Q: What does r2SCAN give for α-ThSi2-type LaSi2 (space group I41/amd) (elements: metals)?
A: The lowest energy change on exchanging the positions of two dissimilar atoms is 5.46 eV.

Q: What does r2SCAN give for NaGe28MoTe6Se24 (space group P1)?
A: The E_f is -0.16 eV per atom.

Q: What does PBEsol give for the (21-30) surface of V3Se4 (space group P63/m)?
A: The specific surface energy is 0.88 J/m2.

Task: estimate the r2SCAN result for the (321) facet of Rh2BaP4 (space group I4/mmm, no. 139).
Answer: specific surface energy 0.73 J/m2

Q: What does G0W0@r²SCAN give for Sc2LiNaTe4 (space group P-3m1, no. 164) (start: r²SCAN)?
A: The lowest direct r2SCAN+G0W0 bandgap is 2.48 eV and the r2SCAN-based G0W0 direct–fundamental gap difference is 0.68 eV.

Task: estimate the a search for surface states (r²SCAN) result for GaInZnP4H4 (space group Pc, no. 7).
Answer: calculated extent of unoccupied surface states into the band gap 0.18 eV, calculated intrusion of filled surface bands into the bulk gap 0.16 eV and calculated combined extension of occupied and unoccupied surface states into the gap 0.34 eV

Q: What does r2SCAN give for the (11-2) facet of Be2La2O5 (space group C2/c, no. 15)?
A: The specific surface energy is 1.02 J/m2.

Q: What does r²SCAN+rVV10 give for the (0001) facet of CrTlS2 (space group R-3m, no. 166) (same orientation, cut at a different position)?
A: The specific surface energy is 0.77 J/m2.

Q: What does r2SCAN give for Sc3Hf6Co8 (space group P4/m)?
A: The ρ_calc is 10.12 g/cm3, the E_compound − E_competing phases is 51 meV per atom, the crystal binding energy relative to isolated atoms is 5.51 eV per atom and the density of states at the Fermi level is 0.44 per eV per atom.

Q: What does r2SCAN give for the dilute limit of O doping in Zr6Tb6N11 (space group P-31m, no. 162)?
A: The N-site substitutional solution enthalpy of O is -7.05 eV, the E_sol(O_N) at the solubility limit is -0.26 eV and the volume change per O atom substituting for N is -2.6 Å3.

Task: estimate the r²SCANh result for BiSn16Be8Mg8P31 (space group P1, no. 1).
Answer: magnetic moment per atom 0.00 μB/atom

Task: estimate the r2SCAN result for Hf7Sr2C7O2 (space group I4/mmm, no. 139).
Answer: ρ_calc 10.55 g/cm3, E_compound − E_competing phases 123 meV per atom, crystal binding energy relative to isolated atoms 7.33 eV per atom and density of states at the Fermi level 0.09 per eV per atom

Q: What does r2SCAN give for GaMo3Si5 (space group C2, no. 5)?
A: The mean atomic volume is 13.6 Å³ per atom.

Task: estimate the r2SCAN result for K2InCr2VS8 (space group C2/m).
Answer: rigidity modulus 18 GPa and Young's modulus 48 GPa

Task: estimate the r²SCAN+U result for Ni4NaK3Si4O14 (space group P312, no. 149).
Answer: ρ_calc 4.12 g/cm3 and E_compound − E_competing phases 39 meV per atom

Task: estimate the r²SCAN+rVV10 result for Nb12Sb7Te21 (space group R3m).
Answer: magnetic moment per atom 0.00 μB/atom